DFT results

Crystal	Symmetry	System	Functional	HSE06 fluorine donor ionization energy [eV]	EA − E_VBM of the defect (HSE06) [eV]	Deepest defect energy level above the VBM or below the CBM, whichever is closer (DFT-HSE06) [eV]
Bi2Zn3S6	I-43m	F on S's site	the study of a defect in HSE06 (with r²SCAN+rVV10's lattice and size correction)	1.40	3.14	1.40